{"compound": "Al₇In₅Ru₄", "space_group": "Cm, monoclinic", "method": "r²SCAN+D3(BJ)-ATM", "energy of mixing from RuIn3 and RuAl3 in the P42/mnm structure [meV/atom]": 41.99}